First-principles data

| formula | space group | theory | remark | result |
|---|---|---|---|---|
| tetragonal Ta2Si | I4/mcm | PBEsol + defect scattering theory | not checked against measurements; this defect holds the excess only above a site fraction of about 2e-07 at 400 °C; spin-orbit coupling would change it | residual resistivity per at.% of excess Ta (dilute limit, with Ta on Si's site as the compensating defect) 69.3 μΩ cm |
| hexagonal TaSi2 | P6222 | r2SCAN + defect scattering theory | not checked against measurements; this defect holds the excess only below a site fraction of about 4e-10 at 400 °C | residual resistivity per at.% of excess Ta (dilute limit, with Si vacancy as the compensating defect) 139 μΩ cm |